Computed values

La3Tl3S3TeSe2 [Cm] by DFT (PBEsol) (remark: doubtful) => electron effective mass 0.86 m_e
Sr2TiPtO6 [I4/m] by r2SCAN meta-GGA (remark: doubtful) => electron effective mass 0.39 m_e
CdCs2O2 [I4/mmm] by TM => electron effective mass 0.69 m_e
BiNO2F6 [Cmmm] by DFT-LDA => electron effective mass 0.96 m_e
ZrCaGeO5 [C2/c] by DFT (PBEsol) => electron effective mass 0.49 m_e
Zn2SnTe4 [P-42m] by HSE06 hybrid DFT => electron effective mass 0.13 m_e
NbHf2Ag2PO10 [C2] by optB88-vdW => electron effective mass 0.52 m_e
Hf2TiS2Se4 [C2] by BEEF-vdW (remark: doubtful) => electron effective mass 0.65 m_e
RhNaSe2 [R3m] by r2SCAN meta-GGA => electron effective mass 0.29 m_e
ordered Hg0.25Zn0.75Te [P3m1] by TASK => electron effective mass 0.12 m_e
ordered MgSn0.5Ge0.5O3 [C2/m] by r²SCAN+D3(BJ) => electron effective mass 0.30 m_e
Na2CsBN2 [I4/mmm] by DFT (PBEsol) => electron effective mass 0.36 m_e